Simulation summary

With r2SCAN+rVV10, we obtain for Cr(CO)6 adsorbed on bare NiAl(110) (coverage 1.08 per nm², intact) (remark: at best metastable, as a reacted form is lower in r2SCAN+rVV10) a length of the shortest adsorbate-to-surface O-Al bond of 1.97 angstrom, a length of the shortest adsorbate-to-surface C-Ni bond of 1.81 angstrom, a largest change in Cr-C bond length on adsorption of 0.197 angstrom and a largest change in C-O bond length on adsorption of 0.100 angstrom. With r2SCAN+rVV10, we obtain for methanol adsorbed on clean Al(111) (adsorbed without dissociation, 0.91/nm²) a length of the shortest adsorbate-to-surface O-Al bond of 2.05 angstrom, a largest change in C-O bond length on adsorption of 0.029 angstrom, a largest change in O-H bond length on adsorption of 0.011 angstrom and a largest change in C-H bond length on adsorption of -0.006 angstrom. Calculations on acac adsorbed on Al/Rh-terminated RhAl(110) (acac: acetylacetonate) with rev-vdW-DF2 yield a d(O_ads–Al_surf), shortest of 1.87 angstrom, a d(C_ads–Rh_surf), shortest of 2.20 angstrom, a d(O_ads–Rh_surf), shortest of 2.26 angstrom, a longest intra-adsorbate C-C bond length of 1.51 angstrom and a longest C–O bond in the adsorbed species of 1.36 angstrom. With r2SCAN+rVV10, we obtain for HCHO on amorphous Al2O3 with 7.2 OH/nm² (adsorbed without dissociation, 0.90/nm²) (remark: one small patch, and a learned potential made the glass; the surface is metastable, as it has a lower form; at best metastable, as a reacted form is lower in r2SCAN+rVV10) a length of the shortest adsorbate-to-surface O-Al bond of 2.02 angstrom, a largest change in C-O bond length on adsorption of 0.020 angstrom and a largest change in C-H bond length on adsorption of -0.011 angstrom.